## CdZnSe2 (I-42d)
r2SCAN+rVV10 shifted to the HSE06 gap results
ordinary index n_o at 589 nm (E ⊥ c): 2.77
n_c(589 nm): 2.74

## CaGeIrO6 (P-31c)
r2SCAN shifted to the HSE06 gap results
ordinary index n_o at 589 nm (E ⊥ c): 3.62
n_c(589 nm): 2.46

## K2ZnPb (Cmcm)
r2SCAN shifted to the HSE06 gap results
RI at 589 nm (along a): 3.13
refractive index along the b axis at 589 nm: 5.20
n_c(589 nm): 4.56

## KCuMgSe2 (P2/c)
r2SCAN+rVV10 shifted to the HSE06 gap results
refractive index at 589 nm in a direction 26° from the a axis: 2.24
refractive index at 589 nm at 48° to the c axis: 2.26
refractive index along the b axis at 589 nm: 2.26

## Li4Mn3Sb(PO4)4 (P1)
r2SCAN+U shifted to the HSE06 gap results
refractive index at 589 nm in a direction 26° from the a axis: 1.76
refractive index at 589 nm at 38° to the c axis: 1.78
refractive index n at 54° from [010] (λ = 589 nm): 1.81

## PuTa4O12 (I4/mmm)
r2SCAN shifted to the HSE06 gap results
ordinary index n_o at 589 nm (E ⊥ c): 2.16
n_c(589 nm): 2.33

## PbCdNiF6 (P-31c)
r2SCAN+U shifted to the HSE06 gap results
ordinary index n_o at 589 nm (E ⊥ c): 1.65
n_c(589 nm): 1.64

## SrLaO2At (P21/m)
r2SCAN+rVV10 shifted to the HSE06 gap results
n(589 nm) nearly ⊥ bc: 2.03
refractive index along the b axis at 589 nm: 2.07
refractive index at 589 nm at 6° to the c axis: 2.12

## K2CaCd2S4 (C2/m)
r2SCAN+rVV10 shifted to the HSE06 gap results
n_c(589 nm): 2.17
refractive index along the b axis at 589 nm: 2.20
index of refraction for 589 nm light polarized perpendicular to the bc-plane: 2.23

## Rb3KFe2O8 (P-3m1)
r2SCAN+U shifted to the HSE06 gap results
ordinary index n_o at 589 nm (E ⊥ c): 1.91
n_c(589 nm): 1.98

## C32H28Ag2F2N2O4 (P-1)
r2SCAN+rVV10 shifted to the HSE06 gap results
refractive index n at 30° from [010] (λ = 589 nm): 1.59
refractive index at 589 nm in a direction 38° from the a axis: 1.89
refractive index at 589 nm at 43° to the c axis: 1.98

## GaNpO4(OH)2 (P-1)
r2SCAN shifted to the HSE06 gap results
refractive index n at 53° from [010] (λ = 589 nm): 1.85
refractive index at 589 nm in a direction 18° from the a axis: 2.25
refractive index at 589 nm at 3° to the c axis: 2.29

## BiV3O9 (C2221)
r2SCAN shifted to the HSE06 gap results
RI at 589 nm (along a): 2.24
refractive index along the b axis at 589 nm: 2.24
n_c(589 nm): 2.15

## Sn2GeSe3 (P3m1)
r2SCAN+rVV10 shifted to the HSE06 gap results
ordinary index n_o at 589 nm (E ⊥ c): 5.36
n_c(589 nm): 5.70

## LaAgMo2O8 (I-4)
r2SCAN shifted to the HSE06 gap results
ordinary index n_o at 589 nm (E ⊥ c): 2.24
n_c(589 nm): 2.17

## NiSnF6 (R-3)
r2SCAN+U shifted to the HSE06 gap results
ordinary index n_o at 589 nm (E ⊥ c): 1.51
n_c(589 nm): 1.52